First-principles data

1. AlCo$_2$Si$_2$ (space group No. 164), Au atom occupying a Co lattice site, 1 in 12: OFR2 (remark: doubtful: it includes the strain energy of another functional's geometry) substitution energy 1.94 eV
2. YbBr2 (space group Pnnm): HSE06 (remark: doubtful: two programs disagree under PBEsol; 4f levels left out) calculated band gap 5.77 eV